Simulation summary

Compound	Symmetry	Case	Functional	Remark	Result
NaAgS	Cmme	-	PET-MAD-S 1.6+D3(BJ) (machine-learned potential)	doubtful: it relaxed to a cell whose proportions differ from the given one's by over 8%	lowest q = 0 optical phonon frequency ν_opt (minus sign if imaginary) 31.58 cm-1
Cs4ZnP2	R-3m	-0.8% biaxial strain in the (0001) plane	PBEsol	-	lowest q = 0 optical phonon frequency ν_opt (minus sign if imaginary) 33.98 cm-1; orientationally averaged electronic relative permittivity εr,∞ 5.341; mean long-wavelength refractive index 2.311
PdNiF6	R-3, no. 148	under +1.5% shear between [0001] and [11-20]	MACE-MPA-0 (machine-learned potential)	-	lowest q = 0 optical phonon frequency ν_opt (minus sign if imaginary) 121.0 cm-1
Al4N3Sb	Pm, no. 6	-	HSE06	-	lowest q = 0 optical phonon frequency ν_opt (minus sign if imaginary) 87.28 cm-1
Sc2RuSn	P4/mmm, no. 123	-	PBEsol	-	lowest q = 0 optical phonon frequency ν_opt (minus sign if imaginary) 88.28 cm-1; basal-plane ρe-ph at room temperature 21.00 uOhm cm; e-ph resistivity at room temperature (I ∥ c) 24.68 uOhm cm; electron-phonon coupling constant λ 0.282; electron mean free path λ (300 K) 10.87 nm
GaAl3PAs3	Cm, no. 8	-1.5% biaxial strain parallel to (010)	r2SCAN+D3(BJ)	-	lowest q = 0 optical phonon frequency ν_opt (minus sign if imaginary) 71.88 cm-1; orientationally averaged electronic relative permittivity εr,∞ 8.512; mean long-wavelength refractive index 2.917
Pt3Rh	Pm-3m, no. 221	external pressure of 6 GPa	PET-OMAD-S (machine-learned potential)	-	lowest q = 0 optical phonon frequency ν_opt (minus sign if imaginary) 141.2 cm-1
AgSbF6 (silver hexafluoroantimonate)	R-3, no. 148	external pressure of 12 GPa	r2SCAN	-	lowest q = 0 optical phonon frequency ν_opt (minus sign if imaginary) 66.69 cm-1; orientationally averaged electronic relative permittivity εr,∞ 2.581; mean long-wavelength refractive index 1.607
KLuSe2	P-3m1, no. 164	-2% biaxial strain parallel to (10-10)	PBEsol	-	lowest q = 0 optical phonon frequency ν_opt (minus sign if imaginary) 85.65 cm-1; orientationally averaged electronic relative permittivity εr,∞ 5.828; mean long-wavelength refractive index 2.414
BaGeAs2O8	C2/m, no. 12	-1% biaxial strain parallel to (001)	r2SCAN	-	lowest q = 0 optical phonon frequency ν_opt (minus sign if imaginary) 70.50 cm-1
Rb4PdPtH4	Cmmm	-	PBEsol	-	lowest q = 0 optical phonon frequency ν_opt (minus sign if imaginary) 32.88 cm-1
GeSe2	P63mc	-	rVV10	doubtful: it relaxed to a cell whose proportions differ from the given one's by over 8%	lowest q = 0 optical phonon frequency ν_opt (minus sign if imaginary) 23.18 cm-1
MgAl3	I4/mmm, no. 139	at the lattice parameters of VAl3	HISS	-	lowest q = 0 optical phonon frequency ν_opt (minus sign if imaginary) 240.1 cm-1
Sc2SiTe	R-3m, no. 166	-1% biaxial strain parallel to (10-10)	PBEsol	-	lowest q = 0 optical phonon frequency ν_opt (minus sign if imaginary) 149.6 cm-1
CsCoO2	P4/nmm	-	PBEsol	not the ground state; doubtful: it relaxed to a cell whose proportions differ from the given one's by over 8%	lowest q = 0 optical phonon frequency ν_opt (minus sign if imaginary) -73.59 cm-1
Cd5STe4	R3m	-0.8% uniaxial strain along [1-100]	HSE06	-	lowest q = 0 optical phonon frequency ν_opt (minus sign if imaginary) 22.32 cm-1